With PBEsol+U+V, we obtain for BaMn3O4 (space group I-42m, no. 121) (element: Mn) a mean U by linear response of 6.48 eV, a mean V to the ligands by linear response of 1.00 eV and a d share of the valence-band top by PBEsol+U+V of 26 %.

Calculations on Hf3Fe2IrSb3 (space group Imm2, no. 44) with PBE yield a density of 11.17 g/cm³, an energy above competing phases of -58 meV/atom, a cohesive energy of 5.48 eV/atom and a states at Fermi level of 0.74 per eV per atom.

Calculations on Sr2CoO4 (space group Cmmm, no. 65) with r2SCAN+U yield an energy of formation of -2.27 eV per atom.

With r²SCAN, we obtain for LaMnRhGe2 (space group I-4m2, no. 119) an energy of formation of -0.81 eV per atom.

With PBE, we obtain for AcTe (space group Pm-3m) a largest atomic moment of 0.13 μB, a magnetisation of 0.05 T, a size of the spin polarisation at Fermi level of 2 % and a lead of parallel spins over the best other order of 9 meV per magnetic atom.

Calculations on ZnB2O4 (zinc metaborate) (space group Pc, no. 7) with r²SCAN yield an energy of formation of -2.30 eV per atom.

Calculations on Ba2TbVO6 (space group Fm-3m, no. 225) with r²SCAN (remark: 4f moments left out) yield a net moment of 0.00 μB per atom.

With HSEsol, we obtain for NaLiSnSe2 (space group Pmn21) an energy of formation of -0.93 eV per atom.

Calculations on LuFe6Ga6 (space group Immm) with r²SCAN yield a largest atomic moment of 2.43 μB, a magnetisation of 0.83 T and a size of the spin polarisation at Fermi level of 52 %.

With r²SCAN, we obtain for K2CuF6 (space group I4/mmm, no. 139) a volume of 14.6 Å³ per atom.

Calculations on MgMnVTe3 (space group P-6c2, no. 188) with r²SCAN yield an energy of formation of -0.72 eV per atom.

Calculations on ZnMoTeO6 (space group P2_12_12, no. 18) with r2SCAN+D4 yield a net moment of 0.00 μB per atom.